1. Os2Al3 (space group I4/mmm), unsupported 1.42-nm-thick nanosheet with (001) faces, made, 10 atomic layers, both faces Al-terminated and cut 1.26 Å above the next Os layer: PBEsol on rescaled r2SCAN geometries density of states at the Fermi level 0.242 states/(eV atom)
2. Ir (space group Fm-3m), Ta randomly substituted for Ir, 5.8 per 100 lattice sites: r2SCAN on PBEsol geometries density of states at the Fermi level 0.80 states/(eV atom)
3. CuAl2 (space group I4/mcm), Ag randomly substituted for Al, 11.9 per 100 lattice sites, or 18% of the Al sites: DFT-PBEsol density of states at the Fermi level 0.34 states/(eV atom)
4. Ni (space group Fm-3m), unsupported 1.84-nm-thick nanosheet with (110) faces, made, 15 atomic layers: DFT-PBEsol density of states at the Fermi level 1.64 states/(eV atom)
5. Al3Ti (space group I4/mmm), unsupported 2.28-nm-thick nanosheet with (112) faces, made, D022 structure, 10 atomic layers: RPBE on rescaled r2SCAN geometries (remark: functionals differ widely on its moments) density of states at the Fermi level 0.551 states/(eV atom)
6. CoSi2 (space group Fm-3m), suspended 1.94 nm diameter [110]-oriented nanowire, 89 atoms per repeat, as Co30Si59: DFT (r2SCAN) (remark: its moments are unsure; another spin state competes) density of states at the Fermi level 0.463 states/(eV atom)
7. Cu2Al3 (space group P-3m1), unsupported 1.14-nm-thick nanosheet with (10-10) faces, made, 10 atomic layers, both faces Al-terminated: PBEsol on rescaled r2SCAN geometries density of states at the Fermi level 0.307 states/(eV atom)
8. TaN (space group Fm-3m), unsupported 1.14-nm-thick nanosheet with (111) faces, made, 9 atomic layers, both faces Ta-terminated: DFT (r2SCAN) density of states at the Fermi level 0.430 states/(eV atom)
9. Co (space group P6_3/mmc), suspended 1.34 nm diameter [0001]-oriented nanowire, 54 atoms per repeat: RPBE on rescaled PBEsol geometries (remark: a lower magnetic state may have been missed) density of states at the Fermi level 0.840 states/(eV atom)
10. Ta2N (space group P-3m1), suspended 0.62 nm diameter [10-10]-oriented nanowire, 12 atoms per repeat, as Ta8N4: DFT (r2SCAN) (remark: magnetic here, unlike the bulk, perhaps spuriously; another spin state competes) density of states at the Fermi level 0.510 states/(eV atom)
11. Al3Y (space group P6_3/mmc), Al randomly substituted for Y, 6.2 per 100 lattice sites, or 25% of the Y sites: r2SCAN on PBEsol geometries density of states at the Fermi level 0.34 states/(eV atom)
12. Al3Ir (space group P6_3/mmc), unsupported 0.64-nm-thick nanosheet with (11-20) faces, made, 3 atomic layers: PBEsol + non-self-consistent spin-orbit coupling on rescaled r2SCAN geometries density of states at the Fermi level 0.378 states/(eV atom)
13. Ru2Al3 (space group I4/mmm), unsupported 0.22-nm-thick nanosheet with (110) faces, made, 1 atomic layer: RPBE on rescaled r2SCAN geometries density of states at the Fermi level 0.653 states/(eV atom)
14. TiSi2 (space group Fddd), randomly placed Al atoms on Si sites, 11.9 per 100 lattice sites, or 18% of the Si sites: DFT-PBEsol density of states at the Fermi level 0.50 states/(eV atom)
15. NiAl (space group Pm-3m), W randomly substituted for Al, 11.8 per 100 lattice sites, or 24% of the Al sites: DFT-PBEsol density of states at the Fermi level 0.58 states/(eV atom)
16. Al3Sc (space group Pm-3m), randomly placed Nb atoms on Sc sites, 5.8 per 100 lattice sites, or 23% of the Sc sites: DFT-PBEsol density of states at the Fermi level 0.36 states/(eV atom)
17. W (space group Im-3m), Ta randomly substituted for W, 6.0 per 100 lattice sites: LDA on PBEsol geometries density of states at the Fermi level 0.42 states/(eV atom)
18. WSi2 (space group I4/mmm), unsupported 1.14-nm-thick nanosheet with (110) faces, made, 5 atomic layers, with 5.6 N atoms/nm² adsorbed in an ordered layer on the top face: DFT (r2SCAN) density of states at the Fermi energy per conductor atom 0.494 states/(eV atom)
19. Cu (space group Fm-3m), W randomly substituted for Cu, 2.9 per 100 lattice sites: r2SCAN on PBEsol geometries density of states at the Fermi level 0.33 states/(eV atom)
20. Ni5Al3 (space group Cmmm), random distribution of aluminum vacancies, 6.2 per 100 lattice sites, or 17% of the Al sites, begun with parallel moments: r2SCAN on PBEsol geometries (remark: this functional tends to overestimate metals' moments) density of states at the Fermi level 0.38 states/(eV atom)
21. Rh (space group Fm-3m), Re randomly substituted for Rh, 12.0 per 100 lattice sites: r2SCAN on PBEsol geometries density of states at the Fermi level 1.0 states/(eV atom)
22. Ti (space group P6_3/mmc), suspended 1.03 nm diameter [2-1-10]-oriented nanowire, 14 atoms per repeat: RPBE on rescaled r2SCAN geometries (remark: a lower magnetic state may have been missed) density of states at the Fermi level 1.25 states/(eV atom)
23. non-crystalline Ni3Si, melt-quenched, begun with parallel moments: LDA on PBEsol geometries (remark: one sample is partly crystalline; a learned potential made the glass) density of states at the Fermi level 0.71 states/(eV atom), energy above the Pm-3m crystal 0.148 eV/atom
24. ZrSi2 (space group Cmcm), Zr randomly substituted for Si, 11.8 per 100 lattice sites, or 18% of the Si sites: r2SCAN on PBEsol geometries (remark: the lattice partly rebuilt itself on relaxing; a cell changed shape, which a film might not allow) density of states at the Fermi level 0.41 states/(eV atom)
25. AuAl2 (space group Fm-3m), free-standing 0.5 nm thick (100) film, 3 atomic layers, both faces Al-terminated: PBEsol on rescaled r2SCAN geometries density of states at the Fermi level 0.687 states/(eV atom)
26. CaSi (space group Cmcm), Si randomly substituted for Ca, 6.2 per 100 lattice sites, or 12% of the Ca sites: DFT-PBEsol (remark: many defects may have changed form on relaxing) density of states at the Fermi level 0.37 states/(eV atom)
27. HfN (space group Fm-3m), unsupported 0.45-nm-thick nanosheet with (100) faces, made, 2 atomic layers: PBEsol + non-self-consistent spin-orbit coupling on rescaled r2SCAN geometries density of states at the Fermi level 0.492 states/(eV atom)
28. Al (space group Fm-3m), Ga randomly substituted for Al, 5.8 per 100 lattice sites: r2SCAN on PBEsol geometries density of states at the Fermi level 0.38 states/(eV atom)
29. OsAl (space group Pm-3m), suspended 0.8 nm diameter [110]-oriented nanowire, 16 atoms per repeat, as Al8Os8: DFT (r2SCAN) (remark: partly reconstructed from the ideal cut; magnetic here, unlike the bulk, perhaps spuriously; functionals differ widely on its moments; its moments gain little, and may vanish with more k-points) density of states at the Fermi level 0.447 states/(eV atom)
30. TiN (space group Fm-3m), Ru randomly substituted for Ti, 2.9 per 100 lattice sites, or 6% of the Ti sites: DFT-PBEsol density of states at the Fermi level 0.42 states/(eV atom)
31. Pd2Al3 (space group P-3m1), free-standing 1.48 nm thick (11-20) film, 7 atomic layers: PBEsol + non-self-consistent spin-orbit coupling on rescaled r2SCAN geometries density of states at the Fermi level 0.360 states/(eV atom)
32. Ta (space group Im-3m), randomly placed Rh atoms on Ta sites, 12.0 per 100 lattice sites: LDA on PBEsol geometries density of states at the Fermi level 0.91 states/(eV atom)